With DFT (r2SCAN), we obtain for Mo2ZnGa7 (R-3m) a rigidity modulus of 54 GPa and a Young's modulus of 135 GPa.

With hybrid DFT (HSE06), we obtain for NaZnInMoN4 (No. 7) a magnetic moment of 0.0 μB/atom.

Calculations on AgMg2AlTe4 (No. 82) with hybrid DFT (HSE06) yield a magnetic moment of 0.0 μB/atom.

With r²SCAN+U, we obtain for LiCuO2 (Fd-3m) a theoretical density of 4.98 g/cm^3.

With vdW-DF-cx, we obtain for Pb5SnTe6 (P-3m1) a magnetic moment of 0.0 μB/atom.

Calculations on a (101)-oriented surface of KLaW2O8 (No. 82) with DFT (r2SCAN) yield a surface energy σ of 0.7 J m⁻².

Calculations on TiCoPo (F-43m) with DFT (r2SCAN) yield a magnetic moment of 0.0 μB/atom.

Calculations on K2TlP7 (Cc) with r²SCAN+rVV10 yield an average volume per atom of 27 Å^3/atom.

With DFT (r2SCAN), we obtain for SrCdZnSb2 (No. 156) a K_0 of 44 GPa.

With DFT (r2SCAN), we obtain for YZr2N3 (No. 129) a rigidity modulus of 147 GPa and a Young's modulus of 361 GPa.

Calculations on brownmillerite-type Ca2Al2O5 with DFT (r2SCAN) yield an ε(0) of 12.

With DFT (r2SCAN), we obtain for a (01-12)-oriented surface of NaGa3N3H (No. 156) a surface energy σ of 1.6 J m⁻².

With Boltzmann equation in r²SCAN, we obtain for AlAsO4 (No. 65) (temperature: 300, grain: 20) an isotropic average of the lattice thermal conductivity tensor at 300 K (Boltzmann transport, r2SCAN meta-GGA) of 49.84 W/(m·K), a smallest principal value of the lattice thermal conductivity tensor at 300 K from the Boltzmann transport equation with r²SCAN of 26.77 W/(m·K), a r2SCAN Boltzmann-transport lattice thermal conductivity anisotropy (highest/lowest direction) at 300 K of 2.55, a mean phonon Γ/ω at 300 K (r2SCAN BTE) of 0.80 %, an off-diagonal share of the lattice thermal conductivity at 300 K from r2SCAN Boltzmann transport of 0.69 % and a mean phonon thermal conductivity κ_ph at 300 K and 20 nm grain size calculated with the r2SCAN functional of 14.4 W/(m·K).

With r²SCAN, without spin-orbit coupling, over all directions, we obtain for ordered Mg0.125Zn0.875Se (No. 216) a CBM effective mass of 0.14 m_e.

With hybrid DFT (HSE06), we obtain for BaZn(BO3)F (P-6) (remark: with a line 70% as strong at 389 cm⁻¹) a position of the strongest Raman peak above 50 cm⁻¹ (HSE06) of 204 1/cm.

Calculations on Rb6In23Sb17 (No. 143) with r²SCAN+rVV10 yield a rigidity modulus of 15 GPa and a Young's modulus of 40 GPa.